A nanosheet of ordered Ga$_{0.5}$Al$_{0.5}$Se$_{0.5}$S$_{0.5}$ (#156) (2L) was studied in r2SCAN+D3(BJ), where its mean electron effective mass equals 0.55 m_e.